First-principles data

According to r2SCAN+rVV10, the reaction O-Ru(EtCp)* + N2H4 → O-Ru(NHNH2)* + EtCpH (co-reactant's ligand exchange; following O-H* + Ru(EtCp)(dmpd) → O-Ru(EtCp)* + Hdmpd; the grafted Ru is bonded to one O and one OH of the surface; dmpd = 2,4-dimethylpentadienyl) on hydroxylated (101) surface of α-cristobalite SiO<sub>2</sub>, 4.9 OH nm⁻², all single silanols (periodic surface cell, 1.63 nm²) (remark: the reference surface relaxed to a lower form) has a product-state bond length of the newly formed Ru–N bond of 2.02 Å and a product-state bond length of the newly formed H–O bond of 0.98 Å.

At the r2SCAN+rVV10 level, the reaction N-H* + RuCpEt(CO)2 → N-RuEt(CO)2* + CpH (RuCpEt(CO)2 = dicarbonyl(cyclopentadienyl)(ethyl)ruthenium) on amorphous Si3N4 with 4.3 NH2 and 4.3 NH per nm² (1.16 nm² cell) (remark: its edge-sharing tetrahedra may be unusually reactive; one patch of a glass that a learned potential made; the slab has a lower form) shows a bond distance of the new Ru-N bond in the final state of 2.01 Å.

According to r2SCAN+rVV10, the reaction N-H* + Ru(acac)3 → N-Ru(acac)2* + Hacac (Ru(acac)3 = tris(acetylacetonato)ruthenium) on AlN(0001) slab in which three of every four top aluminum atoms carry NH<sub>2</sub> and the fourth carries NH<sub>3</sub> (simulation cell cross-section 1.00 nm²) (remark: the polar slab has an unscreened field) has a bond distance of the new Ru-N bond in the final state of 1.99 Å.